Simulation summary

the gas-phase reaction InF2 → InF + F
functional: ωB97M(2)//PBE0-D3(BJ)
remark: not checked against measurements
bond dissociation enthalpy at 298 K: 248.3 kJ/mol

gas-phase reaction PtCl2(cod) → PtCl2 + cod, cod: 1,5-cyclooctadiene
functional: ωB97M-V//PBE0-D3(BJ)
remark: not checked against measurements; spin-orbit coupling is treated only roughly
bond dissociation enthalpy at 298 K: 304.9 kJ/mol
Gibbs energy of reaction at 298 K and 1 bar: 247 kJ/mol
Gibbs energy of reaction at 500 K and 1 bar: 209 kJ/mol
Gibbs energy of reaction at 700 K and 1 bar: 171 kJ/mol

gas-phase reaction PCl2(OSiMe3) → PCl2 + OSiMe3
functional: ωB97M-V//PBE0-D3(BJ)
remark: not checked against measurements
bond dissociation enthalpy at 298 K: 432.7 kJ/mol
Gibbs energy of reaction at 298 K and 1 bar: 377 kJ/mol
Gibbs energy of reaction at 500 K and 1 bar: 337 kJ/mol
Gibbs energy of reaction at 700 K and 1 bar: 298 kJ/mol

gas-phase reaction MoHF5 → MoF5 + H
functional: r2SCAN-D4//PBE0-D3(BJ)
remark: not checked against measurements
bond dissociation enthalpy at 298 K: 143.9 kJ/mol

gas-phase reaction Pt(vtms)(CO)3 → Pt(vtms)(CO)2 + CO, vtms: vinyltrimethylsilane
functional: CCSD(T)//PBE0-D3(BJ)
remark: not checked against measurements
bond dissociation enthalpy at 298 K: 1.5 kJ/mol

gas-phase reaction GaEt3(NHMe2) → GaEt3 + HNMe2
functional: PBE0-D3(BJ)
remark: this method missed its lab check
bond dissociation enthalpy at 298 K: 82.2 kJ/mol
reaction entropy at 298 K and 1 bar: 172 J/(mol K)

the gas-phase reaction BMe2(SiH3) → BMe2 + SiH3
functional: r2SCAN-D4//PBE0-D3(BJ)
remark: not checked against measurements
bond dissociation enthalpy at 298 K: 323.1 kJ/mol

gas-phase reaction InBr3(SMe2) → InBr3 + Me2S
functional: ωB97M(2)//PBE0-D3(BJ)
remark: this method missed its lab check
bond dissociation enthalpy at 298 K: 105.6 kJ/mol

gas-phase reaction Rh(iPr-amd)(C2H4)2 → Rh(C2H4)2 + iPr-amd, iPr-amd: N,N'-diisopropylacetamidinato
functional: ωB97M-V//PBE0-D3(BJ)
remark: not checked against measurements; unsure, as CCSD(T) disagrees
bond dissociation enthalpy at 298 K: 303.9 kJ/mol
Gibbs energy of reaction at 298 K and 1 bar: 238 kJ/mol
Gibbs energy of reaction at 500 K and 1 bar: 193 kJ/mol
Gibbs energy of reaction at 700 K and 1 bar: 149 kJ/mol

gas-phase reaction SiCl4(C2H4) → SiCl4 + C2H4
functional: ωB97M-V//PBE0-D3(BJ)
remark: not checked against measurements; a ligand is only loosely held
bond dissociation enthalpy at 298 K: 4.3 kJ/mol
Gibbs energy of reaction at 298 K and 1 bar: -24 kJ/mol
Gibbs energy of reaction at 500 K and 1 bar: -49 kJ/mol
Gibbs energy of reaction at 700 K and 1 bar: -73 kJ/mol

gas-phase reaction Zr(OMe)4(NCMe) → Zr(OMe)4 + MeCN, NCMe: acetonitrile
functional: ωB97M(2)//PBE0-D3(BJ)
remark: not checked against measurements
bond dissociation enthalpy at 298 K: 25.4 kJ/mol

gas-phase reaction YCl2(NEt2) → YCl2 + NEt2
functional: r2SCAN-D4//PBE0-D3(BJ)
remark: not checked against measurements
bond dissociation enthalpy at 298 K: 349.7 kJ/mol